DFT results

The reaction O-H* + Sn(NMe2)4 → O-Sn(NMe2)3* + HNMe2 (first ligand exchange) on hydroxylated monoclinic ZrO2(-111), with 4.5 bridging OH per nm² (1.33 nm² cell) was studied in rev-vdW-DF2//r2SCAN+rVV10 (remark: r2SCAN+rVV10 missed its lab check on barriers), where its activation barrier (from the adsorbed state) equals 0.02 eV, its transition-state energy (relative to the separated reactants) equals -1.84 eV and its reverse barrier (from the adsorbed products) equals 0.18 eV. Within PBEsol, the band of the Si-O stretch of O bonded to Hf and Si (one mode per cell) at the reacting site before the step O-Hf(C5H5)(NMe2)(OH)* + H2O → O-Hf(C5H5)(OH)2* + HNMe2 (earlier: HfCp(NMe2)3 binds at O-H and loses NMe2 as HNMe2, then H2O replaces the grafted group's NMe2 with OH, releasing HNMe2) on α-cristobalite SiO₂(101) with a single-silanol density of 4.9 nm⁻² (cell area 1.6 nm²) (remark: such values missed their lab check in r2SCAN+rVV10) is found to have a harmonic wavenumber of 1011 cm-1.